formula & space group & functional & remark & formation energy [eV per atom] & measured \\
\hline
ScCuIn & P-62m & PBEsol & - & -0.41 & - \\
Sc2HfRu3 & P4/mmm & SCAN+rVV10 & doubtful: it includes the strain energy of another functional's geometry & -0.77 & - \\
Fe5Ag2Pt2Ni & Pmm2 & PET-OMat-S (machine-learned potential) & - & 0.06 & - \\
Y4Ag2InGa & R-3m & PET-OMAD-S (machine-learned potential) & - & -0.48 & - \\
Sc3SiTe2 & C2/m & r2SCAN+SOC & doubtful: it includes the strain energy of another functional's geometry & -1.21 & - \\
AgGaOS & P2_1/c & LDA & doubtful: it includes the strain energy of another functional's geometry & -0.99 & - \\
aluminum telluride & I4_1md & vdW-DF-cx & doubtful: it includes the strain energy of another functional's geometry & -0.38 & Al2Te3 (phase not stated): formation enthalpy = -76.2 kcal/mol (298 K, calorimetry) \\
MgPt2Ga & P6_3/mmc & HSE06 & doubtful: it includes the strain energy of another functional's geometry & -0.83 & - \\
ZnHg2Se2Te & P1 & r2SCAN & - & -0.38 & - \\
Sr2ZnPBi & P21/m & r2SCAN & - & -1.00 & - \\
Mg3Y2Au4 & P-3m1 & r2SCAN+D3(BJ) & - & -0.70 & - \\
HgSnS & P3m1 & PBEsol & doubtful: it relaxed to a cell whose proportions differ from the given one's by over 8% & -0.24 & - \\
YScCSe & P6_3mc & r2SCAN & - & -1.41 & - \\
Ag4SbAs3Se4 & Pm & WC & doubtful: it includes the strain energy of another functional's geometry & -0.01 & - \\
Ta3Sn & Pm-3n & rSCAN & doubtful: it includes the strain energy of another functional's geometry & -0.07 & - \\
LiInMn4Rh6 & I4/mmm & r2SCAN & - & -0.40 & - \\
Ti4SiN2 & Cmcm & PBEsol & - & -1.47 & - \\
Cu4Cd2Si2Te3Se5 & Cm & r2SCAN & - & -0.27 & - \\
CdHg2Zn2Se5 & R3m & HSE06 & - & -0.60 & - \\
BiSbSi3S9 & P6_3 & PET-MAD-S 1.6 (machine-learned potential) & - & -0.53 & - \\
Pb2CdTe3 & Immm & PET-OMat-S (machine-learned potential) & - & -0.36 & - \\
Sr2CaAs2O8 & R-3m & MACE-MPA-0 (machine-learned potential) & - & -2.41 & - \\
SrPtAs2 & Cmcm & PET-OMat-S (machine-learned potential) & - & -0.82 & - \\
barium zirconate & Imma & r2SCAN+rVV10 & doubtful: it includes the strain energy of another functional's geometry & -3.72 & BaZrO3 (Pm-3m): formation enthalpy = -1779.5 kJ/mol, or -3.6886 eV/atom (298 K) \\